When Cs4HfZrI8Br4 (C2/m) is calculated with DFT-PBE (remark: doubtful: it includes the strain energy of another functional's geometry), the mixing energy relative to Cs4HfZrI12 and Cs4HfZrBr12 in the R-3m structure is 5.437 meV atom⁻¹.